When the oxidative attack of H2O2 on the Ge–Si bond of the GeH(OH)2–SiH3 cluster model of SiGe in water (with 3 extra water molecules treated explicitly, 1 mol L⁻¹ etchant, oxidation via a multistep mechanism) is calculated with ωB97M-V/SMD//B3LYP-D4 (remark: this method missed its lab check), the electronic energy of the first transition state relative to the separated reactants (Si-O forms and 2 H transfers) is 24.7 kJ/mol and the electronic energy of the second transition state relative to the separated reactants (Ge-Si breaks) is 19.4 kJ/mol.
We ran r2SCAN+rVV10 on a substitutional Ca impurity at the Al site in ordered AlSb0.75As0.25 (P-43m, No. 215) (ordered alloy) and found that its unpaired electrons (charge 0) is 1, its unpaired electrons (charge -1) is 0.0 and its local moment on the Ca atom (charge 0, in its PAW sphere) is 0.02 μB.
When the reaction Ge-Se + H2O → Ge-OH + H-Se of one molecule with one Ge-Se bond in GeSe2 in non-crystalline form (min. found across such bonds) is calculated with PBE0-D3(BJ) on r2SCAN+rVV10 geometries (remark: barely checked against measurements; a learned potential made the glass; probably about 0.2 eV too low, to judge by coupled cluster on molecules), the transition-state energy (relative to the free gas and the empty glass) is 0.40 eV.
We ran TASK on r2SCAN geometries on ZnTe (space group F-43m) doped with 2.8×10²⁰ cm⁻³ Cl occupying 1.56% of the Te sublattice (without spin-orbit coupling, r2SCAN+rVV10 cell size and shape kept as before doping, periodically spaced neutral dopants) (remark: not checked against measurements) and found that its number of free electrons per dopant is 1.
When the reaction P-O + HBr → P-Br + H-O of one molecule with one P-O bond in PSG with a cation fraction P/(P + Si) of 1/9 (model Si32P4O74) (one scissile bond of 1.6 Å selected for a low-lying transition state, with 4 O around the target P and 2 P around the leaving O, whose other bond is at 133° to it) is calculated with r2SCAN+rVV10 (remark: the glass is a bond-switching model), the calculated gap of the cell at Γ (before the molecule comes) is 5.77 eV, the calculated gap of the cell at Γ (with the molecule beside it, before it reacts) is 4.65 eV and the calculated gap of the cell at Γ (in the product) is 5.27 eV.
When F migration by the interstitial mechanism in MoN (Pnma) is calculated with r2SCAN+rVV10 on rescaled r2SCAN geometries (remark: not checked against measurements; the small cell strains the saddle, raising its energy), the migration barrier for diffusion in three dimensions (without zero-point energy) is 2.57 eV and the migration barrier for diffusion in three dimensions (with zero-point energy from r2SCAN) is 2.54 eV.
We ran CCSD(T)//ωB97X-D3(BJ) on the gas-phase dissociative ionization e⁻ + SiBr(OMe)3 → SiBr(OMe)2⁺ + OCH3 + 2 e⁻ (remark: not checked against measurements) and found that its thermochemical threshold energy at 0 K is 11.87 eV.
We ran r2SCAN ΔSCF on Ge on Ga's site next to In on Ga's site in wurtzite GaN (P63mc) (charge +1, atom: Ge with 4 N at 1.86 to 1.89 Å, part of the defect) (remark: such values missed their lab check) and found that its core-level Ge 2p binding-energy shift (relative to Ge on Ga's site at charge +1) is -0.05 eV, its initial-state part of the Ge 2p shift (relative to Ge on Ga's site at charge +1) is -0.05 eV and its final-state (screening) part of the Ge 2p shift (relative to Ge on Ga's site at charge +1) is 0.00 eV.